Simulation summary

Calculations on the (001) face of B27 iron monoboride (5.9 Å film) with DFT-LDA (remark: doubtful: it includes the strain energy of another functional's geometry) yield a specific surface energy of 3.8 J m⁻².
Calculations on the (100) surface of Pb3SSeTe (space group C2/m) (13.0 Å film) with PET-MAD-S 1.6 (machine-learned potential) yield a specific surface energy of 0.3 J m⁻².
With PBEsol+SOC, we obtain for the (100) face of UCuPO (space group P4/nmm) (3.7 Å film) (remark: doubtful: the cells may be in different spin or electronic states, so their differences needn't come from the stated change) a specific surface energy of 1.4 J m⁻².
With vdW-DF-cx, we obtain for the (001) face of LiO$_2$ (lithium superoxide) (space group Pbca) (3.7 Å film) (remark: doubtful: it includes the strain energy of another functional's geometry) a specific surface energy of 0.5 J m⁻².